1. B1 indium nitride: DFT (r2SCAN) calculated bandgap 0.45 eV; vs measured: InN (wurtzite, P63mc): band gap 0.69 eV (298 K)
2. zirconia (ZrO₂) [Pca2₁, No. 29]: hybrid DFT (HSE06) calculated bandgap 5.55 eV; vs measured: ZrO2 (phase not stated): band gap 5.8 eV (indirect)
3. Ga₈P₃As₅ [Amm2, No. 38]: DFT (r2SCAN) calculated bandgap 1.40 eV
4. iron(II) chromate (FeCrO₄), 2D slab, +1.5% in-plane uniaxial strain perpendicular to the shortest lattice vector: DFT (PBE) calculated bandgap 0.00 eV
5. YLuO₃ (yttrium lutetium oxide) [R3c, No. 161], -0.75% [112̄0] uniaxial strain: PBE0 calculated bandgap 6.79 eV
6. KNaTiO₃ (potassium sodium titanium oxide) [C2/c, No. 15], -1.5% [010] uniaxial strain: GLLB-SC calculated bandgap 6.16 eV
7. lanthanum yttrium oxide (LaYO₃) [P3m1, No. 156], +0.75% [0001] uniaxial strain: SCAN calculated bandgap 4.48 eV
8. tungsten ditelluride (WTe₂) [Pa3̄, No. 205]: DFT (LDA) calculated bandgap 0.00 eV; vs measured: WTe2 (1T', 6-layer polytype): band gap 0.06 eV (quantum spin Hall monolayer on bilayer graphene/6H-SiC, ARPES)
9. SnSrHf₂O₆ (tin strontium hafnium oxide) [P4/mmm, No. 123], at 3 GPa: HSE06@PBE calculated bandgap 4.24 eV
10. WZr2SnS8 [Pm], at 4 GPa: rev-vdW-DF2 calculated bandgap 0.00 eV
11. AuGaO₂ (gold gallium oxide) [P4mm, No. 99]: HSEsol calculated bandgap 0.00 eV
12. indium monosulfide (InS), 2D slab, lattice parameters set to InSe values: HSEsol calculated bandgap 2.10 eV